1. CH2CHC(O)CHCHCHC* + O* → CH2CHC(O)CHCCHC* + OH* step on the (111) surface of Rh: RPBE//rev-vdW-DF2 activation energy relative to the separately adsorbed reactants 1.63 eV
2. amorphous Al2O3 with 7.2 OH per nm², Si atom (in C2H6ClSi; bonded to 2 C and Cl, and to O of the surface) of reacted SiMe2Cl2 (split into C2H6ClSi (on O) and Cl (with no bond to the surface)), coverage 0.90 per nm²: r²SCAN+rVV10 (remark: one small patch, and a learned potential made the glass; the surface is metastable, as it has a lower form; other products may be lower) shortest Si–C bond 1.84 Å, largest bonded Si–C distance 1.85 Å, bond distance R(Si–Cl) 2.06 Å, Si(adsorbate)-O(surface) bond distance 1.70 Å, height relative to the topmost heavy atom of the surface before adsorption 0.7 Å
3. acid ionization of [Mn(OH)2(H2O)3] to [Mn(OH)3(H2O)]⁻ and H⁺ with loss of H2O in aqueous solution: PBE0-D3(BJ)/SMD//B3LYP-D4 with no outer waters and a literature proton hydration energy (remark: the same calculation in ωB97M-V/SMD missed its lab check; the method's mean absolute error on like measurements is 4.1 log units) acidity constant pK_a at 25 °C 13.8
4. gas-phase DEA reaction TaClBr + e⁻ → TaCl + Br⁻: CCSD(T)//ωB97X-D3(BJ) (remark: not checked against measurements; includes a large, rough spin-orbit shift; a ground state's spin is unsure) thermodynamic energy threshold E_thr at 0 K 1.07 eV
5. amorphous InGaZnO4, In atom (bonded to 6 O; 2.88 Å from the defect) at interstitial H (charge +1; as a hydroxyl; nearest metals In at 2.4 Å, In at 2.7 Å, Zn at 2.8 Å, Ga at 2.8 Å and In at 2.9 Å): LAK on r²SCAN geometries (remark: such values missed their lab check, which had only other elements; a learned potential made the glass; the sign means little, as η is near 1) ¹¹⁵In NMR quadrupolar coupling parameter C_Q -201 MHz
6. bare TiN(100), reaction Ru(tmm)(CO)3 → Ru(tmm)(CO)2* + CO* (Ru(tmm)(CO)3 = tricarbonyl(trimethylenemethane)ruthenium) at a full inhibitor layer of hexafluoroacetylacetone (enol) (bound by Hhfac → C5HO2F6* + ½ H2; 2.8 per nm²), less one molecule per cell,, 1.78 nm² cell, gas at 10 Pa: transition-state theory on optB88-vdW//r²SCAN+rVV10 (remark: not checked against measurements; its electronic state is in doubt; the inhibitors move aside, over an unknown barrier; the product can fall back, so it assumes a further step that takes 1 s; with estimated vibrations) log10(net TOF / s⁻¹) at 150 °C, without competing reactions -17.7, log10(net TOF / s⁻¹) at 250 °C, without competing reactions -16.9, log10(net TOF / s⁻¹) at 350 °C, without competing reactions -16.3
7. α-cristobalite SiO2(101) slab with single (Q3) silanols at a coverage of 4.9 nm⁻², C atom (bonded to 3 H and Al; one of 2 alike) of intact adsorbed AlMe2F, surface concentration Γ = 0.61 nm⁻²: PBEsol ΔSCF on r²SCAN+rVV10 geometries (remark: its lab check passed, but had no case like this) C 1s binding energy (referenced to the vacuum level of the adsorbate-free surface, calibrated to one measured line) 288.86 eV
8. WSSe/WSe2 heterobilayer with AbA CaC stacking (WSSe on top, Se-W-S from bottom to top), sites labeled bottom to top, uppercase for anions and lowercase for cations, strained to the same lattice parameter: r²SCAN+rVV10 (remark: not checked against measurements) theoretical bandgap energy 1.48 eV
9. polar o-phase ZrO2:Ge (12.5% of cations) with the Ge atoms clustered on neighbouring sites, fully relaxed Zr28Ge4O64 supercell: DFT-PBEsol (remark: not checked against measurements; uncertain, as one strain is very soft) Hill bulk modulus, B_H 192 GPa, arithmetic mean of the Voigt and Reuss shear moduli 84 GPa
10. H-elimination step cyclo[CH2CH2CH2CH2CH2CH]* → cyclo[CH2CH2CH2CH2CHCH]* + H* on an Mo(321) slab: rev-vdW-DF2 (remark: this method missed its lab check) activation energy from the adsorbed reactant 0.17 eV
11. tetragonal strontium titanate, Cu_Ti, charge -1, spin 1, about C1 symmetry, nucleus: Sr with 12 O at 2.67 to 2.87 Å, 3.34 Å from the atom with the most spin, mean of 6 alike: DD-PBE0 on HSE06 geometries (remark: some of the distortion may be the host's own) electric quadrupole coupling constant of strontium-87 -4.62 MHz, Voronoi spin population of the atom -0.002 electrons
12. O vacancy near the interface of SiO2 on both polar faces of 4H-SiC, 5.0 Å into the amorphous SiO2 from interface 1, the Si face, (0001), of 4H-SiC against SiO2, at a site bonded to 2 Si, Fermi level at the VBM of 4H-SiC, against O2 molecules: hybrid DFT (HSE06) (remark: one site in one model; not checked against measurements) defect formation energy in charge state +2 6.01 eV, defect formation energy in charge state +1 6.59 eV, defect formation energy in charge state 0 5.97 eV
13. Zn and Si co-doped wurtzite AlN (8.33% and 8.33% of cation sites, respectively), (0001) film, -2% epitaxial strain, one Al40Zn4Si4N48 SQS supercell, single-domain state: DFT (r2SCAN) (remark: not checked against measurements) piezoelectric stress constant e33 1.02 C m⁻², piezoelectric stress constant e31 -0.68 C m⁻², piezoelectric stress constant e15 -0.44 C m⁻², thin-film piezoelectric stress constant e31,f (clamped) -0.94 C m⁻²
14. N_O in the TiN(001)/a-ZrO2/TiN(001) stack with 5.2 excess O per nm², distance to the outermost electrode plane 9.7 Å, interface 2, in am-ZrO2, coordination 4 Zr, sheet density 8.6×10¹³ cm⁻²: LAK (remark: one site in one model; the defect moves or rebonds away from this site) defect charge q for the Fermi level at that of the electrode -1 e, number of electrons transferred from the defect to the electrode (Bader) -0.34, net atomic charge of N from Bader analysis -1.73 e
15. the gas-phase dissociative electron attachment e⁻ + OSiMe3 → Si(O)Me2 + CH3⁻, parent molecule: trimethylsiloxyl radical: PBE0-D3(BJ)//ωB97X-D3(BJ) (remark: not checked against measurements) thermodynamic energy threshold E_thr at 0 K 1.27 eV
16. ordered Hf0.5Zr0.5O2 (space group P-1, #2), H_O, ordered alloy, Wyckoff 2i, site environment 1 Hf + 2 Zr + 1 O, d_avg = 2.20 Å: r²SCAN with HSE06 band edges + a polaron self-interaction correction (remark: the carriers may be the host's own; a charge may not be stable; the host's gap may be too narrow; the carriers probably lie mostly on the host's atoms; this method missed its lab check) E(+1/0) - E_VBM 4.78 eV, donor ionization energy (+1/0) 0.60 eV